| Compound | System | Functional | Remark | Result |
|---|---|---|---|---|
| uncovered rutile SnO₂(110) slab | band of the Mo-O stretch of O bonded to Mo (one mode per cell) at the reacting site after the step MoO2Cl2 → MoO2Cl* + Cl*, 1.3 nm² cell | DFT-PBEsol | not checked against measurements; the product may have lower forms | infrared intensity (per cell, field normal to the surface) 72 km/mol |
| β-Si₃N₄(0001) functionalized with NH₂ at 6.0/nm² and NH at 6.0/nm² | band of the antisymmetric deformation of CH3 bonded to C (mixed with the scissor of CH2 bonded to two C; 3 modes per cell) at the reacting site after the step N-H* + Si(nPr)(OMe)3 → N-Si(nPr)(OMe)2* + MeOH, 1.5 nm² cell | r2SCAN+rVV10 | not checked against measurements; the product may have lower forms | infrared intensity (per cell, field normal to the surface) 4.9 km/mol |
| hydroxyl-covered (0001) face of alpha-Al₂O₃ with 15.3 bridged OH groups/nm² | band of the O-H stretch of weakly hydrogen-bonded OH bonded to two Al (the lower in wavenumber of 2 such; one mode per cell) at the reacting site before the step O-SiMe3* + Al2Me6 → O-Al2Me5* + SiMe4 (earlier: SiMe3(NMe2) binds at O-H and loses NMe2 as HNMe2), 1.4 nm² cell | rev-vdW-DF2 | not checked against measurements | infrared intensity (per cell, field normal to the surface) 3.9 km/mol |
| pristine Ru(0001) slab | band of the skeletal bend at C bonded to two C and O (mixed with the Cu-O stretch of O bonded to C and Cu; the 4th highest in wavenumber of 4 such; one mode per cell) at the reacting site after the step Cu(acac)2 → Cu(acac)* + acac*, 1.0 nm² cell | r2SCAN+rVV10 | not checked against measurements; the product may have lower forms | infrared intensity (per cell, field normal to the surface) 0.6 km/mol |
| α-cristobalite SiO₂(101) surface with 4.9 single silanol groups per nm² | band of the bend of OH bonded to Sn (mixed with the Si-O stretch of OH bonded to Si; motion of the slab's own bonds; the higher in wavenumber of 2 such; one mode per cell) at the reacting site before the step Sn-O-H* + HfCl4 → Sn-O-HfCl3* + HCl (earlier: SnCl4 binds at O-H and loses Cl as HCl, then H2O replaces the grafted group's Cl with OH, releasing HCl (three times)), 1.6 nm² cell | r2SCAN+rVV10 | not checked against measurements | infrared intensity (per cell, field normal to the surface) 28 km/mol |
| clean 2×1-reconstructed Ge(001) surface | band of the bend of SiH bonded to two Cl and Ge (the higher in wavenumber of 2 such; one mode per cell) at the reacting site after the step SiH2Cl2(g) → SiHCl2* + H* (at the two atoms of one dimer (bare Ge and bare Ge)), 2.6 nm² cell | DFT-PBEsol | not checked against measurements; the product may have lower forms | infrared intensity (per cell, field normal to the surface) 0.0 km/mol |
| otherwise H-covered Si(110) | band of the bend of SiH bonded to three Si (8 modes per cell) beside the reacting site before the step SiCl4(g) → SiCl3* + Cl* (at two bonded surface atoms (bare Si and bare Si)), 1.3 nm² cell | r2SCAN+rVV10 | not checked against measurements | infrared intensity (per cell, field normal to the surface) 4.8 km/mol |
| Ir(111), with a quarter layer of O in fcc hollows (2×2) | band of the antisymmetric Ru-C stretch of CH bonded to two C and Ru (mixed with the skeletal bend at Ru bonded to 10 C; skeletal bend at C bonded to three C and Ru; the higher in wavenumber of 2 such; one mode per cell) at the reacting site after the step Ru(EtCp)2 → C14H17Ru* + H* (Ru(EtCp)2 dissociates at a C-H bond of an ethyl's CH3), 1.0 nm² cell | rev-vdW-DF2 | not checked against measurements; the product may have lower forms | infrared intensity (per cell, field normal to the surface) 1.0 km/mol |
| amorphous InGaZnO4 with 6.9 OH per nm² | band of the antisymmetric W-F stretch of F bonded to W (the higher in wavenumber of 2 such; 2 modes per cell) at the reacting site after the step O-WF5* + H2O → O-WF4(OH)* + HF (earlier: WF6 binds at O-H and loses F as HF), 1.2 nm² cell | rev-vdW-DF2 | not checked against measurements; one small patch, and a learned potential made the glass; the product may have lower forms; less sure, as it couples to atoms that were held | infrared intensity (per cell, field normal to the surface) 16 km/mol |
| clean Si₀.₅Ge₀.₅(001)-2×1 | band of the twist of SiH2 bonded to two Si (mixed with the wag of SiH2 bonded to two Si; rock of SiH3 bonded to Si; one mode per cell) at the reacting site after the step Si2H6(g) → Si2H5* + H* (at the two atoms of one dimer (bare Si and bare Si)), 2.5 nm² cell | DFT-PBEsol | not checked against measurements; the product may have lower forms; rough, from few k-points | infrared intensity (per cell, summed over both in-plane directions) 590 km/mol |
| bare Rh(111) | band of the antisymmetric N-H stretch of NH2 bonded to N and Rh (one mode per cell) at the reacting site after the step N2H4 → NHNH2* + H* (N2H4 dissociates at a bond to H), 1.0 nm² cell | DFT-PBEsol | not checked against measurements; the product may have lower forms | infrared intensity (per cell, field normal to the surface) 0.0 km/mol |
| pristine Mo(110) slab | band of the antisymmetric C-H stretch of CH3 bonded to Si (2 modes per cell) at the reacting site after the step SiMe3(NMe2) → SiMe3* + NMe2*, 1.1 nm² cell | rev-vdW-DF2 | not checked against measurements; the product may have lower forms | infrared intensity (per cell, field normal to the surface) 4.1 km/mol |